DFT results

When the V_{Ge}⁰ defect (next to 3 Si and 1 Sn) in SnGeSi [P3m1, #156] (24-site supercell) is calculated with DFT-LDA, the DOS near EF (about ±0.4 eV) is 0.297 states/eV per atom.

When ordered Mo0.75W0.25O3 [Im-3m, #229] is calculated with r2SCAN meta-GGA, the elastic Debye temperature θD is 694.7 K.